Simulation summary

Mn2Fe3Zn4 (#164), pressure: 12 GPa by GGA-PBEsol => theoretical band gap 0.00 eV
Mn2Fe3Ga3 (#47) by rMS-RPBEl => theoretical band gap 0.00 eV